Formula, Symmetry, System, Theory, Rigidity modulus [GPa], Young's modulus [GPa]
ordered TlI0.5Br0.5, "Fm-3m, no. 225", -, r²SCAN+rVV10, 9, 24
Ni1 Si2 Y2 Zn1, "Pmm2, no. 25", -, r²SCAN, 61, 152
Cr3BC, Cmcm, no spin, r²SCAN, 181, 455
B4 Ir4 Sc1 Y1, "F222, no. 22", -, r²SCAN, 53, 146